Computed values

Crystal & Symmetry & Case & Method & Result \\
\hline
InSiTe3 & P-31m & -2.4% uniaxial strain along [1-100], other dimensions held & HSE06+D3 & average distance from each atom to its closest neighbor 2.548 angstrom; shortest In–neighbor distance in the first coordination shell 2.963 angstrom; longest In bond length in the first coordination shell 3.004 angstrom \\
Ta₂ZrWC₃ & R3m & at the lattice parameters of Ta₂NbWC₃ & r²SCAN & average distance from each atom to its closest neighbor 2.163 angstrom; mean distance d_avg of the 6 nearest atoms from the Zr site 2.282 angstrom \\
Hg₄ZnSSe₄ & R3m & at the lattice parameters of Cd₄ZnSSe₄ & r²SCAN & average distance from each atom to its closest neighbor 2.554 angstrom; mean distance d_avg of the 4 nearest atoms from the Hg site 2.620 angstrom \\
Al₂B & P6₃/mmc & at the lattice parameters of Al₂C & r2SCAN+D3(BJ) & average distance from each atom to its closest neighbor 2.088 angstrom; mean distance d_avg of the 6 nearest atoms from the B site 2.088 angstrom \\
GaAl₂B₂P₅ & Imm2 & at the lattice parameters of GaAl₂B₂As₅ & r²SCAN & average distance from each atom to its closest neighbor 2.288 angstrom; mean distance d_avg of the 4 nearest atoms from the P site 2.314 angstrom \\
RbCl2 & C2/m & on the lattice of CsCl2 & GGA-PBEsol & average distance from each atom to its closest neighbor 2.681 angstrom; mean distance d_avg of the 9 nearest atoms from the Rb site 3.615 angstrom \\
Rb₂AuAs & Cmcm & at the lattice parameters of Cs₂AuAs & r²SCAN & average distance from each atom to its closest neighbor 3.071 angstrom; mean distance d_avg of the 15 nearest atoms from the Rb site 4.026 angstrom \\
2H-tungsten(IV) selenide & - & shear strain of +1.8% between the [112̄0] and [0001] directions & r2SCAN+D3(BJ) & average distance from each atom to its closest neighbor 2.529 angstrom; shortest W–neighbor distance in the first coordination shell 2.529 angstrom; longest W bond length in the first coordination shell 2.531 angstrom \\
FePtCu₂ & P4mm & at the lattice parameters of FeNiCu₂ & r²SCAN & average distance from each atom to its closest neighbor 2.463 angstrom; mean distance d_avg of the 12 nearest atoms from the Pt site 2.571 angstrom \\
CsRbLiRhBr6 & P3m1 & +3% biaxial strain in the (11-20) plane, other dimensions held & r²SCAN & average distance from each atom to its closest neighbor 2.765 angstrom; shortest Li–neighbor distance in the first coordination shell 2.719 angstrom; longest Li bond length in the first coordination shell 2.762 angstrom \\
SbB₃P₂As₂ & P3m1 & at the lattice parameters of AlB₃P₂As₂ & r²SCAN & average distance from each atom to its closest neighbor 2.027 angstrom; mean distance d_avg of the 4 nearest atoms from the Sb site 2.587 angstrom \\
ZrSe & P4/nmm & on the lattice of ZrS & GGA-PBEsol & average distance from each atom to its closest neighbor 2.642 angstrom; mean distance d_avg of the 6 nearest atoms from the Se site 2.661 angstrom \\
Y₃Ag₃ZrTe₈ & R3̄m & at the lattice parameters of Y₃In₃ZrTe₈ & r²SCAN & average distance from each atom to its closest neighbor 3.084 angstrom; mean distance d_avg of the 6 nearest atoms from the Ag site 3.292 angstrom \\
Au₃TaSe₂Te₂ & Cmm2 & at the lattice parameters of Ag₃TaSe₂Te₂ & r²SCAN & average distance from each atom to its closest neighbor 2.604 angstrom; mean distance d_avg of the 4 nearest atoms from the Au site 2.705 angstrom \\
Ga₃AlP₂Sb₂ & Amm2 & at the lattice parameters of Ga₃AlP₂As₂ & r²SCAN & average distance from each atom to its closest neighbor 2.364 angstrom; mean distance d_avg of the 4 nearest atoms from the Sb site 2.505 angstrom \\
NaAgGa₂S₂Te₂ & C2 & at the lattice parameters of NaAgAl₂S₂Te₂ & r²SCAN & average distance from each atom to its closest neighbor 2.474 angstrom \\
Mo₂Ru & Cmme & at the lattice parameters of Mo₂Ag & r²SCAN & average distance from each atom to its closest neighbor 2.714 angstrom; mean distance d_avg of the 14 nearest atoms from the Ru site 2.918 angstrom \\
ZnSnCl6 & R-3 & on the lattice of CdSnCl6 & r²SCAN & average distance from each atom to its closest neighbor 2.487 angstrom; mean distance d_avg of the 6 nearest atoms from the Zn site 2.511 angstrom \\
HfZr₂SiO₈ & P4̄2m & at the lattice parameters of HfZr₂TiO₈ & r²SCAN & average distance from each atom to its closest neighbor 1.911 angstrom; mean distance d_avg of the 4 nearest atoms from the Si site 1.679 angstrom \\
IrPTe & Pca2₁ & at the lattice parameters of IrAsTe & r²SCAN & average distance from each atom to its closest neighbor 2.467 angstrom; mean distance d_avg of the 4 nearest atoms from the P site 2.475 angstrom \\
Ga₂TaAsO₈ & Cmmm & (010) plane strained biaxially by -3.6%, remaining dimensions unchanged & r²SCAN & average distance from each atom to its closest neighbor 1.833 angstrom; shortest As–neighbor distance in the first coordination shell 1.770 angstrom; longest As bond length in the first coordination shell 1.831 angstrom \\
In2Ga3AlP6 & Pmm2 & on the lattice of In2Ga3AlAs6 & r²SCAN & average distance from each atom to its closest neighbor 2.484 angstrom; mean distance d_avg of the 4 nearest atoms from the P site 2.520 angstrom \\
Cd₂GeSiP₄ & I4̄ & at the lattice parameters of Cd₂GeSiAs₄ & r²SCAN & average distance from each atom to its closest neighbor 2.432 angstrom; mean distance d_avg of the 4 nearest atoms from the P site 2.530 angstrom \\
LaCo₂Si₂ & I4/mmm & at the lattice parameters of LaOs₂Si₂ & r²SCAN & average distance from each atom to its closest neighbor 2.524 angstrom; mean distance d_avg of the 4 nearest atoms from the Co site 2.335 angstrom \\
platinum monogermanide & P3m1 & at the lattice parameters of SnGe & r²SCAN & average distance from each atom to its closest neighbor 2.515 angstrom; mean distance d_avg of the 4 nearest atoms from the Pt site 2.648 angstrom \\
VMoN & Imma & at the lattice parameters of TiMoN & r²SCAN & average distance from each atom to its closest neighbor 2.032 angstrom; mean distance d_avg of the 3 nearest atoms from the V site 2.051 angstrom \\
4H-stannic sulfide & - & shear strain of +1.8% between the [0001] and [11̄00] directions & HSE06+D3 & average distance from each atom to its closest neighbor 2.556 angstrom; shortest Sn–neighbor distance in the first coordination shell 2.555 angstrom; longest Sn bond length in the first coordination shell 2.559 angstrom \\
Sn3SSe3Te2 & P3m1 & on the lattice of Pt3SSe3Te2 & r2SCAN+D3(BJ) & average distance from each atom to its closest neighbor 2.685 angstrom; mean distance d_avg of the 6 nearest atoms from the Sn site 2.711 angstrom \\
Sc₂Ni₂GeSi & P6̄m2 & at the lattice parameters of Nd₂Ni₂GeSi & GGA-PBEsol & average distance from each atom to its closest neighbor 2.574 angstrom; mean distance d_avg of the 12 nearest atoms from the Sc site 3.058 angstrom \\
BaLa₂O₂ & I4/mmm & at the lattice parameters of BaY₂O₂ & r²SCAN & average distance from each atom to its closest neighbor 2.663 angstrom; mean distance d_avg of the 4 nearest atoms from the La site 2.334 angstrom \\
infinite-layer LaNiO₂ & - & (100) plane strained biaxially by -3%, remaining dimensions unchanged & GGA-PBEsol & average distance from each atom to its closest neighbor 2.049 angstrom; shortest O–neighbor distance in the first coordination shell 1.883 angstrom; longest O bond length in the first coordination shell 1.941 angstrom \\
Pt2As & Immm & on the lattice of Ni2As & GGA-PBEsol & average distance from each atom to its closest neighbor 2.334 angstrom; mean distance d_avg of the 9 nearest atoms from the Pt site 2.474 angstrom \\